r2SCAN+rVV10 gives an unsupported (101) nanosheet comprising 5 cationic layers of t-HfO2 (P42/nmc) (H2O adsorbed on both surfaces at 5 per 45 Å² each, indexed to lattice parameters 3.6, 3.6 and 5.2 Å) (remark: not checked against measurements; it may have no barrier to the lower form; only metastable) a surface stress along the 7.13 Å cell edge (tensile positive) of -1.62 N/m, a tension-positive surface stress at right angles to the cell's 7.13 Å side of -1.43 N/m and an absolute in-plane shear surface stress parallel to the 7.13 Å cell edge of 0.85 N/m.